Computed values

compound & case & functional & remark & electric dipole moment [D] \\
\hline
gaseous GaMe3(thf) & name: trimethyl(tetrahydrofuran)gallium & ωB97M-V without VV10//ωB97X-D3(BJ) & - & 4.37 \\
gaseous ScCp2(SiH3) & name: bis(cyclopentadienyl)(silyl)scandium & ωB97M-V without VV10//ωB97X-D3(BJ) & - & 4.41 \\
gaseous Mo((CH3)3CNH)((CH3)3CN)Cl2I & - & ωB97X-D3(BJ) & - & 5.90 \\
gaseous Mo(CH3O)2Cl2 & - & ωB97X-D3(BJ) & - & 3.21 \\
gaseous BCl2OCH(CH2N(CH3)2)(CH3) & - & ωB97X-D3(BJ) & - & 7.20 \\
gaseous OsO3(NH2NH)(OH) & - & ωB97X-D3(BJ) & a species has a lower, rearranged form & 1.76 \\
gaseous Mo(N(CH3)2)I3 & - & ωB97X-D3(BJ) & - & 5.06 \\
gaseous RhH(C2H4)2(CH3O)(acac) & acac: acetylacetonate & ωB97X-D3(BJ) & - & 3.13 \\
gaseous SiHCl2OC(CH3)(O) & - & ωB97X-D3(BJ) & - & 2.31 \\
gaseous NiCpF & - & ωB97X-D3(BJ) & - & 3.84 \\
gaseous AlC12H32NOSi2, the monomer of Al2(CH2SiMe3)4(dmae)2 (CH2SiMe3 has SMILES C[Si](C)(C)[CH2-]) & from the crystal structure (C2/c, Z = 2, primitive cell), In-analogue packing assumed (hypothetical) & rev-vdW-DF2 & - & 5.87 \\
gaseous VEt4 & name: tetraethylvanadium & ωB97M-V without VV10//ωB97X-D3(BJ) & - & 0.00 \\